Simulation summary

Q: What does BEEF-vdW give for the monoclinic RhPt2Pd8 (110) surface (C2/m, #12) (11.2 Å thick film)?
A: The density of states within about 0.2 eV of the Fermi energy is 2.072 states/eV per atom.

Task: estimate the rVV10 result for triclinic Cu2As2ClF9 (P1, #1) (middle dopant pair) (remark: not the ground state; doubtful: the reference from which the result counts may be unsound).
Answer: E(pair) − E(isolated defects) -0.334 eV

Task: estimate the TM result for the tetragonal ScMnPt2 (100) surface (I4/mmm, #139) (4.1 Å thick film) (remark: doubtful: it includes the strain energy of another functional's geometry).
Answer: specific surface energy 1.92 J/m2

Task: estimate the DFT (PBEsol) result for chalcopyrite CuBSe2.
Answer: elastic tensor component C44 66.14 GPa, ν_VRH 0.279, aggregate compressional wave velocity VP 5.429 km/s, transverse elastic wave velocity in the polycrystal 3.005 km/s and θD from elastic constants 390.6 K

Task: estimate the HSEsol result for Ti11PdIr4 (Immm) (close pair).
Answer: density of states within about 0.4 eV of the Fermi energy 0.850 states/eV per atom

Q: What does r2SCAN meta-GGA give for the trigonal RbLiGeF6 (11-20) surface (P312, #149) (7.8 Å thick film)?
A: The EA is 3.13 eV.

Q: What does DFT (PBEsol) give for a neutral Ti vacancy (next to 3 Ni, 7 Si and 2 Ti) in monoclinic HfTi3Ni3Si5 (Pm, #6) (supercell of 24 atoms)?
A: The density of states within about 0.4 eV of the Fermi energy is 0.647 states/eV per atom.

Task: estimate the DFT (PBEsol) result for a neutral Se-on-Ag antisite in monoclinic AgSbSe3 (C2/m, #12) (30-atom cell, μi = μi(pure element)).
Answer: E_form 0.56 eV

Task: estimate the DFT (PBEsol) result for the trigonal KCaBiI6 (11-20) surface (P312, #149) (7.9 Å thick film).
Answer: specific surface energy 0.17 J/m2

Q: What does DFT (PBEsol) give for the rhombohedral PtAg3 (11-20) surface (R-3m, #166) (5.6 Å thick film)?
A: The specific surface energy is 1.51 J/m2.

Q: What does r2SCAN+rVV10 give for the orthorhombic Cu2GeSSe2 (100) surface (Cmc2_1, #36) (11.5 Å thick film)?
A: The theoretical electronic band gap is 0.72 eV.

Task: estimate the HSE03 result for trigonal Sc10As3Se3 (P31m, #157).
Answer: density of states within about 0.4 eV of the Fermi energy 0.575 states/eV per atom

Task: estimate the r2SCAN+rVV10 result for a neutral Au vacancy in tetragonal ScNi2Au (P4/mmm, #123) (supercell of 32 atoms) (remark: doubtful).
Answer: density of states within about 0.4 eV of the Fermi energy 0.167 states/eV per atom

Q: What does HISS give for the monoclinic Pb3SnSe2Te2 (010) surface (Cm, #8) (8.8 Å thick film)?
A: The theoretical lowest direct band-gap energy E_dir is 1.570 eV.

Q: What does r2SCAN0 give for tetragonal Cs2AgCuBr6 (I4/mmm, #139)?
A: The theoretical maximum gap around the Fermi energy is 2.995 eV.

Q: What does HSE06 hybrid DFT give for orthorhombic Zn5S3Se2 (Immm, #71)?
A: The theoretical electronic band gap is 0.00 eV.